An O atom (neighbours Zn at 1.94 Å (which has 4 O), Zn at 1.95 Å (4 O), Zn at 2.06 Å (5 O), In at 2.51 Å (6 O); 3.32 Å from the defect) at an O vacancy (charge 0; the missing O was bonded to 2 In and 2 Zn; nearest metals In at 1.7 Å, Zn at 1.8 Å, In at 2.4 Å, Ga at 3.0 Å and Zn at 3.5 Å) in amorphous InGaZnO4 was studied in HSE06 on r2SCAN geometries (remark: such values missed their lab check; a learned potential made the glass; includes a lasting rearrangement of the glass), where its nuclear quadrupole coupling constant C_Q of ¹⁷O equals 4.18 MHz and its electric-field-gradient (EFG) asymmetry η equals 0.17.